First-principles data

compound	case	theory	remark	log10(net TOF / s⁻¹) at 150 °C, without competing reactions	log10(net TOF / s⁻¹) at 250 °C, without competing reactions	log10(net TOF / s⁻¹) at 350 °C, without competing reactions
amorphous SiO2 with 4.1 OH/nm²	reaction O-H* + HfCp(NMe2)3 → O-Hf(C5H5)(NMe2)2* + HNMe2 (HfCp(NMe2)3 = (cyclopentadienyl)tris(dimethylamido)hafnium) at a full inhibitor layer of methanesulfonic acid (bound by MeSO3H + OH* → CH3SO3* + H2O; 3.4 per nm²), lateral cell area 1.45 nm², under 10 Pa of gas	transition-state theory on r2SCAN+rVV10	not checked against measurements; a spectator ligand has slipped on or left its metal; from a constrained structure, not a true saddle; one patch of a glass that a learned potential made; the slab has a lower form; with estimated vibrations	-23.7	-20.1	-17.7